Simulation summary

At the r²SCAN level, La6PAs5 in C2/m shows a volume of 29.5 Å³ per atom. According to SevenNet-l3i5 (machine-learned potential), Ag6Au2Mn in C2/m has a volume of 17.8 Å³ per atom.